DFT results

rev-vdW-DF2//r²SCAN+rVV10 predicts that AlHMe2 adsorbed on fluorinated monoclinic HfO2(-111), with 18.3 F per nm² (non-dissociative adsorption, θ = 0.76 nm⁻²) (remark: not checked against measurements; counts from the monomer, though the vapour can be largely dimers; the surface is metastable, as it has a lower form; at best metastable, as a reacted form is lower in r2SCAN+rVV10; a bond of the surface opens) has an adsorption energy (negative if bound) of -1.49 eV.
r²SCAN+rVV10//rev-vdW-DF2 predicts that AlH(N(CH3)2)2 adsorbed on the (110) surface of CoAl terminated by both Al and Co (remark: the same calculation in rev-vdW-DF2 missed its lab check; some starts fell apart, so it may be short-lived; the slab's lower magnetic state isn't used) has an adsorption energy (negative if bound) of -3.61 eV and a formation energy (against Al(s), CH4(g), NH3(g) and H2(g)) of 0.62 eV.
r²SCAN+rVV10 predicts that SiF4/Ru(0001), clean surface (non-dissociative adsorption, θ = 0.99 nm⁻²) (remark: this method missed its lab check) has an adsorption energy (negative if bound) of -0.35 eV.
r²SCAN+rVV10 predicts that W(NtBu)2(NMe2)2 adsorbed on bare bixbyite In2O3(111) (coverage 0.56 per nm², intact) (remark: not checked against measurements) has an adsorption energy (negative if bound) of -2.73 eV.
rev-vdW-DF2 gives cyclo-[CH2CH2CH2CH2CH2] on Al-terminated Al3Ti(110) (remark: this method missed its lab check) an adsorption energy (negative if bound) of -0.39 eV and a formation energy (against CH4(g) and H2(g)) of 3.07 eV.
r²SCAN+rVV10 gives atomic Cl adsorbed on Si(100)-(2×1), with one Cl on each dimer atom (surface concentration 0.85E14 cm-2) (remark: not checked against measurements; a bond of the surface opens) an adsorption energy (negative if bound) of -1.60 eV and an adsorption energy (against half a free Cl2 molecule) of -0.29 eV.
ωB97M-V//r²SCAN+rVV10 gives PhSH adsorbed on hydroxylated anatase TiO2(001), with 4.7 terminal OH per nm² (non-dissociative adsorption, θ = 0.78 nm⁻²) (remark: not checked against measurements; the real surface's reconstruction is left out) an adsorption energy (negative if bound) of -0.82 eV.
vdW-DF2 predicts that SiMe2(NMe2)2 adsorbed on bare RuO2(110) (coverage 0.85 per nm², intact) (remark: the same calculation in r2SCAN+rVV10 missed its lab check; at best metastable, as a reacted form is lower in r2SCAN+rVV10) has an adsorption energy (negative if bound) of -1.73 eV.
RPBE//rev-vdW-DF2 gives Rh(acac)(CO)2 adsorbed on Rh(111) precovered with 5.7 NH per nm² (1.57 nm² cell, acac: acetylacetonate) (remark: the same calculation in rev-vdW-DF2 missed its lab check on clean surfaces) an adsorption energy (negative if bound) of -0.19 eV and a change in adsorption energy from the clean surface (positive if weaker) of 0.48 eV.
vdW-DF2 gives SiPh(OMe)3 adsorbed on bare W(110) (non-dissociative adsorption, θ = 0.67 nm⁻²) (remark: the same calculation in r2SCAN+rVV10 missed its lab check) an adsorption energy (negative if bound) of -1.69 eV.
r²SCAN+rVV10//rev-vdW-DF2 predicts that SiHCl3 adsorbed on Si-terminated tetragonal MoSi2(112) precovered with 16.9 F per nm² (1.24 nm² cell) (remark: the same calculation in rev-vdW-DF2 missed its lab check on clean surfaces; the surface itself rearranges; may include a further rebuilding of the surface) has an adsorption energy (negative if bound) of -0.42 eV and a change in adsorption energy from the clean surface (positive if weaker) of -0.01 eV.
HSE06-D3//r²SCAN+rVV10 predicts that SiH3(NMe2) adsorbed on a free monolayer of WSe2 (non-dissociative adsorption, θ = 0.66 nm⁻²) (remark: not checked against measurements) has an adsorption energy (negative if bound) of -0.68 eV.
rev-vdW-DF2//r²SCAN+rVV10 gives SiH4 adsorbed on GaAs(100)-(2×2), ending in As dimers with one H each (coverage 0.78 per nm², intact) (remark: not checked against measurements) an adsorption energy (negative if bound) of -0.23 eV.
RPBE//rev-vdW-DF2 gives Al(C2H5)F2(ads) on Al3Ta(110) with Al termination (remark: the same calculation in rev-vdW-DF2 missed its lab check) an adsorption energy (negative if bound) of -1.36 eV and a formation energy (against Al(s), CH4(g), HF(g) and H2(g)) of -2.30 eV.
optB88-vdW//rev-vdW-DF2 gives CH3CH2OH on Ni(111) (remark: the same calculation in rev-vdW-DF2 missed its lab check) an adsorption energy (negative if bound) of -0.73 eV and a formation energy (against CH4(g), H2O(g) and H2(g)) of 0.92 eV.
optB88-vdW//rev-vdW-DF2 predicts that CF3C(O)CCOH on Ir(211) (remark: the same calculation in rev-vdW-DF2 missed its lab check) has an adsorption energy (negative if bound) of -4.22 eV and a formation energy (against H2O(g), CH4(g), HF(g) and H2(g)) of 5.80 eV.